Simulation summary

formula & case & functional & remark & lowest-energy charge state when the Fermi level lies at the monolayer MoS$_{2}$ valence-band edge [e] & q$_{stable}$ (E$_{F}$ = E$_{CBM}$ of monolayer MoS$_{2}$) [e] \\
\hline
interstitial hydrogen close to the interface of a-SiO$_{2}$ on 1L MoS$_{2}$ & 0.4 Å on the monolayer MoS$_{2}$ side of interface 2, bonded to 1 oxygen at charge +1 but to 1 sulfur at charge -1 & r²SCAN+rVV10 & one site in one model; shallow levels aren't counted & 1 & -1 \\